First-principles data

Within r2SCAN+rVV10, RbNaIn2I8 (P-3) is found to have an E$_{form}$ of -0.94 eV atom⁻¹.

Within r2SCAN, Zr$_{2}$TiC$_{2}$ (C2/m) is found to have an average interband dielectric loss factor ε″ over the 800–2500 nm band of 27.

Within r2SCAN, V$_{2}$MnRh$_{9}$ (P4/mmm) is found to have an average volume per atom of 13.6 Å3/atom.

Within r2SCAN + spin-orbit coupling, N-melilite (Y$_{2}$Si$_{3}$O$_{3}$N$_{4}$) is found to have a spin splitting of the valence band of 0.00 meV and a conduction-band spin splitting of 0.00 meV.

Within r2SCAN shifted to the HSE06 gap, KNaTeO3 (P-3) is found to have a threshold energy for direct absorption of 1 per micrometer of 5.00 eV, a calculated absorption onset energy minus bandgap of 0.31 eV, a threshold energy for direct absorption of 10 per micrometer of 5.11 eV, an α at 589 nm (direct transitions only) of 0.00 per μm and a theoretical maximum power conversion efficiency of a 0.5 μm thick solar cell from direct absorption of 0.0 %.

Within r2SCAN shifted to the HSE06 gap, Sr$_{3}$W$_{5}$N$_{12}$ (Ia$\bar{3}$d) is found to have an α at 589 nm (direct transitions only) of 17 per μm and a theoretical maximum power conversion efficiency of a 0.5 μm thick solar cell from direct absorption of 22.2 %.

Sc$_{3}$AgGa$_{2}$ (P4/mmm) was studied in r2SCAN, where its Sc-3d N(E$_{F}$) per eV per Sc atom equals 1.05, its Ag-4d N(E$_{F}$) per eV per Ag atom equals 0.14, its Ga-4s N(E$_{F}$) per eV per Ga atom equals 0.014 and its Ga-4p N(E$_{F}$) per eV per Ga atom equals 0.28.

La$_{3}$Ni$_{4}$Sb$_{4}$ (Immm) was studied in r2SCAN, where its volume-specific absorption cross-section σ$_{abs}$/V of a small sphere in H₂O (400–700 nm) equals 17 μm²/μm³ and its volume-specific absorption cross-section σ$_{abs}$/V of a small sphere in H₂O (700–1350 nm) equals 6.2 μm²/μm³.